Simulation summary

DFT-r2SCAN gives Ag-doped Σ9 (221)[1-10] symmetric tilt grain boundary of fcc Rh (one solute atom per 0.87 nm²) (remark: this method missed its lab check) a segregation energy from a substitutional site in bulk Rh (negative if bound) (most stable site) of -0.35 eV.